Compound	Method	Remark	lg(k_fwd/s⁻¹) at 200 °C	lg(k_fwd/s⁻¹) at 300 °C	lg(k_fwd/s⁻¹) at 400 °C	log10(k_rev/s⁻¹) at 300 °C, per site at unit coverages
bond scission of adsorbed CH2C that gives CHC* and H* on ruthenium (10-15)	harmonic transition-state theory on optB88-vdW//rev-vdW-DF2	the same calculation in rev-vdW-DF2 missed its lab check on barriers	10.6	11.0	11.4	6.0